Calculated properties

Q: What does DFT (PBEsol) give for WCu2Al (P4mm)?
A: The θ_D from the mean sound velocity is 375.7 K.

Task: estimate the PET-MAD-S 1.6 (machine-learned potential) result for hexagonal WC (P-6m2) (-1.5% biaxial strain in the (11-20) plane).
Answer: lowest ω_opt(Γ) (< 0 if imaginary) 570.6 cm^-1

Task: estimate the PET-OMAD-S (machine-learned potential) result for ordered Ba0.5Ca0.5AuAs0.5P0.5 (C2/m).
Answer: polycrystalline shear wave velocity 2.142 km/s and θ_D from the mean sound velocity 248.4 K

Task: estimate the r2SCAN meta-GGA result for Ca3Al2As4 (C2/c) (+2.4% biaxial strain in the (010) plane, other dimensions held).
Answer: lowest ω_opt(Γ) (< 0 if imaginary) 52.67 cm^-1

Q: What does PET-OMat-S (machine-learned potential) give for Be2GeSiP4 (I-4)?
A: The bulk modulus K is 87 GPa.

Q: What does DFT (PBEsol) give for K5NaO2S (Cm)?
A: The bulk modulus K is 16 GPa.

Task: estimate the rVV10 result for PdGe2TeS4Se (P1) (remark: without LO-TO splitting).
Answer: top zone-centre optical mode 303 cm^-1

Q: What does DFT (PBEsol) give for Zn3IrSn8 (Pm-3m) (remark: without LO-TO splitting)?
A: The top zone-centre optical mode is 156 cm^-1.

Task: estimate the SevenNet-0 (machine-learned potential) result for MoCuAl (Fmmm) (remark: doubtful: it relaxed to a cell whose proportions differ from the given one's by over 8%).
Answer: mean atomic volume 14.9 Å^3/atom

Task: estimate the r2SCAN+rVV10 result for Al4N3P (P3m1) (at 9 GPa).
Answer: density of states N(E) averaged over approximately E_F ± 0.2 eV 0.038 states/eV per atom

Q: What does r2SCAN meta-GGA give for CuHgTlTe3 (Cm)?
A: The ρ is 7.197 g/cc, the mean nearest-neighbour (NN) spacing is 2.669 Å, the lattice parameter a is 15.03 Å, the length of lattice vector b is 4.521 Å, the lattice parameter c is 6.386 Å and the ∠(a, c) of the conventional cell is 115.1 degrees.

Task: estimate the DFT (PBEsol) result for SnGe2Si6C (Cm).
Answer: mean atomic volume 19.6 Å^3/atom

Task: estimate the SevenNet-0 (machine-learned potential) result for Ta2CoIr3 (R-3m).
Answer: shear modulus (VRH average) 60.83 GPa, VRH Young's modulus 170.2 GPa, elastic stiffness constant C11 365.5 GPa, elastic stiffness constant C12 241.2 GPa, elastic stiffness constant C13 228.8 GPa and elastic stiffness constant C33 414.2 GPa

Q: What does HSE06 hybrid DFT give for ZnIr2Sn2 (C2/m)?
A: The calculated energy band gap is 0.00 eV.

Task: estimate the PET-OMAD-S (machine-learned potential) result for Si4CGe3 (P3m1).
Answer: lowest ω_opt(Γ) (< 0 if imaginary) 52.26 cm^-1

Q: What does r2SCAN meta-GGA give for ZnPdP (F-43m)?
A: The density of states N(E) averaged over approximately E_F ± 0.2 eV is 0.425 states/eV per atom, the ⟨v_F⟩ is 7.357 10⁵ m/s, the polarization-averaged intraband plasma energy is 6.359 eV and the (ρλ)_avg over directions is 9.359 10⁻¹⁶ Ω m².